La2Ir3PtSi4 (P-4m2, No. 115) by r2SCAN -> ωp 3.92 eV, Fermi-surface rms average of vF 4.73 ×10⁵ m/s, electrical resistivity times electron MFP 16.1 ×10⁻¹⁶ Ω m², plasma frequency along the direction where it is lowest 2.04 eV, ħω_p (max) 4.59 eV, electrical resistivity times electron mean free path (ρ·λ) for transport along the best axis 12.0 ×10⁻¹⁶ Ω m²
Au8Zn3Ga2 (Cmmm) by r2SCAN -> ωp 6.90 eV, Fermi-surface rms average of vF 10.7 ×10⁵ m/s, electrical resistivity times electron MFP 11.7 ×10⁻¹⁶ Ω m², plasma frequency along the direction where it is lowest 6.65 eV, ħω_p (max) 7.18 eV, electrical resistivity times electron mean free path (ρ·λ) for transport along the best axis 11.1 ×10⁻¹⁶ Ω m²